Calculations on V4Ir4Zn3Cu (I4mm) with SevenNet-0 (machine-learned potential) yield a volume of 13.4 Å³/atom.
With evGW0@r2SCAN, we obtain for C10Br8N2 (P21/c) a theoretical smallest valence-to-conduction band gap at the same k-point of 4.933 eV.
With SOGGA, we obtain for MgSn4Te5 (I4/m) a volume of 29.6 Å³/atom.
With BLYP, we obtain for GaAlBP3 (Imm2) (fixed InAlBP3 cell) a directionally averaged hole effective mass (harmonic mean) of 0.274 m_0.